formula  symmetry  system  functional  remark  result  measured
Zn$_2$Pb$_2$PBi$_2$Sb  P1, #1  -  PET-OMat-S (machine-learned potential)  -  Hill shear modulus 13.85 GPa; E$_{VRH}$ 36.85 GPa; highest Γ-point phonon frequency of the simulation cell 314.2 1/cm; isotropic Poisson ratio (VRH) 0.330; aggregate compressional wave velocity V$_P$ 2.789 km/s; polycrystalline shear wave velocity 1.404 km/s  -
TmCd$_3$  Pm$\bar{3}$m, #221  -  DFT-r2SCAN  -  electronic density of states near the Fermi level (within about 0.4 eV) 1.529 states/eV per atom; spin polarization ratio near the Fermi energy -60.70 %; maximum spin magnetic moment on a single atom 1.397 μ_B  -
CoSe  -  2D slab, bilayer, 180° twist, Se on top of Co  HSEsol  -  computed energy gap 0.00 eV  -
MnRhCoAl  F$\bar{4}$3m, #216  -  DFT (LDA)  -  isotropic Poisson ratio (VRH) 0.298; aggregate compressional wave velocity V$_P$ 6.627 km/s; polycrystalline shear wave velocity 3.551 km/s; Debye temperature (elastic) 517.2 K  -
Ni2SnTe2  -  sheet, two layers, turned 180°, Te over Ni  r2SCAN+D3(BJ)  -  cell length a 3.804 Å; average nearest-neighbour interatomic distance 2.543 Å; out-of-plane distance between the outermost atoms 13.74 Å; center-to-center interlayer distance 8.482 Å  -
Co2Ni  Pnma  -  SevenNet-0 (machine-learned potential)  -  enthalpy of formation 0.02 eV per atom  -
Zr2InGa  Cmmm  -  MACE-MPA-0 (machine-learned potential)  -  Debye temperature (elastic) 293.5 K  -
Co$_2$PtPdCu$_2$  P$\bar{4}$m2, #115  -  DFT-PBEsol  -  electronic density of states near the Fermi level (within about 0.4 eV) 1.339 states/eV per atom; spin polarization ratio near the Fermi energy -79.09 %; maximum spin magnetic moment on a single atom 1.926 μ_B  -
Ba$_2$AgIrS$_4$  C2/m, #12  m/n superlattice, m = 1, n = 1  PET-MAD-S 1.6 (machine-learned potential)  -  enthalpy of formation -1.23 eV per atom  -
SnBiTe$_3$  P2$_1$/m, #11  -  rev-vdW-DF2  -  electronic density of states near the Fermi level (within about 0.4 eV) 0.497 states/eV per atom  -
SrCuGaN  P4/nmm, #129  -  DFT-r2SCAN  -  electronic density of states near the Fermi level (within about 0.4 eV) 0.307 states/eV per atom  -
Ti$_2$AgAu  P2/m, #10  m/n superlattice, m = 2, n = 2  DFT (LDA)  doubtful: it includes the strain energy of another functional's geometry  enthalpy of formation -0.15 eV per atom  -
Na2SiO3  Cmc21  -  DD-RSH-CAM  -  computed energy gap 8.52 eV  -
PtZnO$_2$  R$\bar{3}$m, #166  -  MACE-MPA-0 (machine-learned potential)  -  elastic stiffness c44 43.01 GPa; highest Γ-point phonon frequency of the simulation cell 516.4 1/cm; isotropic Poisson ratio (VRH) 0.322; aggregate compressional wave velocity V$_P$ 4.375 km/s; polycrystalline shear wave velocity 2.244 km/s; Debye temperature (elastic) 327.9 K  -
Cu$_2$AuGaS$_4$  I$\bar{4}$2m, #121  -  MACE-MPA-0 (machine-learned potential)  -  elastic stiffness c44 27.71 GPa; highest Γ-point phonon frequency of the simulation cell 294.2 1/cm; isotropic Poisson ratio (VRH) 0.377; aggregate compressional wave velocity V$_P$ 4.276 km/s; polycrystalline shear wave velocity 1.898 km/s; Debye temperature (elastic) 235.9 K  -
GdCu$_2$  Imma, #74  -  PET-OMat-S (machine-learned potential)  -  enthalpy of formation -0.26 eV per atom  -
Ba$_4$CuAuAs$_2$  P4/mmm, #123  m/n superlattice, m = 1, n = 1  DFT-r2SCAN  -  average electron effective mass 0.17 m_e  -
PbZr$_3$  I4/mmm, #139  -  MS1  -  electronic density of states near the Fermi level (within about 0.4 eV) 1.064 states/eV per atom  -
tetragonal perovskite KNbO$_3$  -  -  HSE06+BSE  -  binding energy E$_b$ of the lowest-energy direct exciton 0.520 eV; lowest bright exciton energy 3.358 eV; onset energy of strong light absorption (abs. coeff. 10/μm) 3.207 eV; reflectance (589 nm) 17.27 %; refractive index n (λ = 589 nm) 2.422  KNbO3 (Amm2): refractive index 2.2912 (single crystal, at 600 nm)
Cr$_3$Ge  P6$_3$/mmc, #194  -  DFT-r2SCAN  -  volume 12.1 Å³/atom  -
KNaNbCl2Br4  Cm  1 + 1 superlattice  DFT-r2SCAN  -  enthalpy of formation -1.59 eV per atom  -
TiCrAu$_{10}$  Pmma, #51  m/n superlattice, m = 2, n = 2  DFT-r2SCAN  -  net magnetic moment μ 0.43 μ_B/atom  -
Ba$_2$LiCuAs$_2$  Amm2, #38  m/n superlattice, m = 2, n = 2  DFT-r2SCAN  -  mean nearest-neighbour (NN) distance of lithium for a coordination number of 4 2.450 Å  -
Ta$_2$Al$_3$  C2/m, #12  -  DFT-r2SCAN  -  mean nearest-neighbour (NN) distance of aluminum for a coordination number of 12 2.862 Å  -